DFT results

Si-site P at the (113) twin boundary in the C54 phase of TiSi2 (A = 0.72 nm² per solute, unit cell set with c > b > a) was studied in r2SCAN (remark: not checked against measurements), where its segregation energy from a substitutional site in bulk TiSi2 (negative if bound) (most stable site) equals -0.20 eV.